DFT results

We ran DFT-PBEsol on low cristobalite (SiO2) and found that its unit cell dimension a is 5.047 Å, its unit-cell edge length c is 7.038 Å, its mass per unit volume is 2.226 g/cm³ and its mean NN distance is 1.620 Å. In experiments on it, a = 4.971, c = 6.918 Å (tetragonal) and the density is 2.3 g/cm³ (low cristobalite, 296 K).